With HSE06 ΔSCF on r²SCAN geometries, we obtain for the vacancy–H complex (V_In–H_i) in cubic InP (F-43m, No. 216) (charge -2, atom: P with 1 H at 1.42 Å and 3 In at 2.56 Å, 1.4 Å from the defect) (remark: such values missed their lab check, which had only other elements; one k-point can split like atoms by about 0.3 eV) a P 2p core-level shift relative to the perfect crystal of 0.00 eV. With HSE06 ΔSCF on r²SCAN geometries, we obtain for the O–P complex (O_N–P_Si) in beta-Si3N4 (P6_3/m, No. 176) (charge -2, on the N site with 3 Si at 1.73 Å, atom: P with 2 N at 1.79 to 1.80 Å and 1 Si at 2.22 Å, part of the defect) (remark: such values missed their lab check, which had only other elements) a P 2p XPS chemical shift vs. P on the Si site (q = +1) of -6.62 eV. With HSE06 ΔSCF on r²SCAN geometries, we obtain for the Ge–P complex (Ge_Si–P_Si) in quartz (SiO2) (P3_221, No. 154) (charge +1, atom: P with 4 O at 1.53 to 1.54 Å, part of the defect) (remark: such values missed their lab check, which had only other elements) a P 2p XPS chemical shift vs. P on the Si site (q = +1) of -0.15 eV. Calculations on P on N's site next to interstitial H in wurtzite GaN (P63mc) (charge -1, atom: P with 4 Ga at 2.20 to 2.25 Å, part of the defect) with HSE06 ΔSCF on r²SCAN geometries (remark: such values missed their lab check, which had only other elements) yield a P 2p XPS chemical shift vs. P on the Ga site (q = +2) of -6.74 eV. With HSE06 ΔSCF on r²SCAN geometries, we obtain for the N–P complex (N_C–P_C) in 4H-SiC (P6_3mc, No. 186) (4H polytype, charge 0, on the C site with 4 Si at 1.89 Å and the C site with 4 Si at 1.88 to 1.90 Å, atom: P with 4 Si at 2.15 to 2.29 Å, part of the defect) (remark: such values missed their lab check, which had only other elements) a P 2p XPS chemical shift vs. P on the Si site (q = +1) of -3.80 eV.